First-principles data

Formula & Symmetry & System & Method & Result & experimental value \\
\hline
zinc-blende ZnS & F-43m & Pt substituting for Zn, 1 in 16 & r2SCAN+D3(BJ)-ATM & calculated max. energy gap near EF 1.446 eV; calculated highest occupied to lowest unoccupied eigenvalue gap 0.000 eV & undoped ZnS (β, F-43m): band gap = 3.6 eV (0 K) \\
Ir2AuTe4 (iridium gold telluride) & Fd-3m & neutral V_Ir, 56-atom cell & r²SCAN & density of states within about 0.4 eV of the Fermi energy 0.424 states/eV per atom & - \\
Ta4Al5 & I4/mmm & (100) surface, 8.8 Å film & r²SCAN & density of states within about 0.2 eV of the Fermi energy 0.563 states/eV per atom & - \\
intermetallic Zr2V3Ir & P63/mmc & - & PET-OMAD-S (machine-learned potential) & C44 40.95 GPa; polycrystalline Poisson's ratio ν (Hill average) 0.401; longitudinal sound velocity vl (polycrystalline) 4.691 km s⁻¹; shear sound speed (polycrystalline) 1.910 km s⁻¹; θD from elastic constants 255.8 K & - \\